Computed values

Mn4CoPd15 (P4/mmm, no. 123) (cell parameters taken from Mn4CoNi15) was studied in DFT (r2SCAN), where its density of states within about 0.4 eV of the Fermi level equals 0.700 states/eV per atom, its spin polarisation near the Fermi level equals 4.98 % and its largest spin moment on one atom equals 3.667 μB.
Within DFT (PBEsol), InAlPSb (P-4m2, no. 115) is found to have a shear modulus (Hill average) of 29.37 GPa, a Young's modulus (Hill average) of 75.69 GPa, an elastic constant C11 of 107.2 GPa, an elastic constant C12 of 26.95 GPa and an elastic constant C13 of 45.75 GPa.
BaMg2P2 (I4/mmm, no. 139) was studied in DFT (PBEsol), where its theoretical smallest direct gap equals 1.105 eV.
S (P3221) was studied in evGW0@r2SCAN, where its theoretical smallest direct gap equals 4.406 eV.
Within DFT (PBEsol), Y4As3Bi (Cmmm, no. 65) is found to have a formation energy of -1.40 eV/atom.
Within DFT (r2SCAN), Fe7Ga (I4/mmm) is found to have a volume of 11.9 Å³/atom.
SrPtPb (P213, no. 198) (ε_biax = +3% in the (001) plane) was studied in DFT (r2SCAN), where its volume equals 30.9 Å³/atom.
In experiments on Kr (solid, Fm-3m), the refractive index is 1.367 (at 589 nm, 67 K). Kr (Fm-3m) was studied in rev-vdW-DF2, where its onset of strong absorption (10 per μm) equals 7.661 eV, its reflectance at 589 nm equals 3.909 %, its refractive index at 589 nm equals 1.493, its extinction coefficient at 589 nm equals 0.000, its refractive index at 193 nm equals 1.667 and its extinction coefficient at 193 nm equals 0.000.